r2SCAN gives VFeRhZn (F-43m, #216) (remark: metallic, and in good metals electrons carry most of the heat) a ratio of bulk modulus to shear modulus of 2.54, a longitudinal sound velocity of 5.50 km s⁻¹, a transverse speed of sound of 2.79 km s⁻¹, a Debye sound velocity vD of 3.13 km s⁻¹, a θ_Debye of 399 K and a theoretical minimum κL of 1.1 W/m-K.